Q: What does HSE06 give for S on O's site in ZnInGaO4 in R3m (ordered model, (1 Ga + 3 Zn)-coordinated O site, neutral) (remark: its small supercell probably lowers the symmetry)?
A: The distance from S to Zn (the 3 nearest Zn) is 2.23 Å, the stretching force constant between S and Zn (the 3 nearest Zn) is 7.5 eV/Å², the distance from S to Ga (the nearest Ga) is 2.28 Å and the stretching force constant between S and Ga (the nearest Ga) is 7.1 eV/Å².